formula, symmetry, theory, result
W3Mo5, P4mm, PET-MAD-S 1.6 (machine-learned potential), lowest q = 0 optical phonon frequency ν_opt (minus sign if imaginary) 66.89 cm^-1
Ca2AuZn3, R-3m, DFT-PBEsol, lowest q = 0 optical phonon frequency ν_opt (minus sign if imaginary) 79.41 cm^-1; phonon resistivity ρph perpendicular to c at T = 300 K 13.93 μΩ-cm; c-axis ρe-ph at 300 K 14.36 μΩ-cm; e-ph coupling constant 0.407; electron MFP at 300 K 8.487 nm